α-quartz SiO2 (P3121)
functional: r²SCAN
remark: doubtful: it includes the strain energy of another functional's geometry
E_form: -2.9 eV atom⁻¹
observed: formation enthalpy -910.94 kJ/mol (alpha quartz)